Computed values

crystal, case, functional, remark, thermodynamically stable charge state at EF = E_VBM of monoclinic HfO2 [e], equilibrium charge state q for EF at the monoclinic HfO2 CBM [e]
an O vacancy with added H near the interface of monoclinic HfO2(001) on amorphous SiO2, 0.8 Å into the monoclinic HfO2 from interface 2, DFT-r2SCAN, one site in one model; shallow levels aren't counted; the passivant doesn't stay bonded at the defect; includes a wider rearrangement of the stack; its depth differs with its charge, 3, -1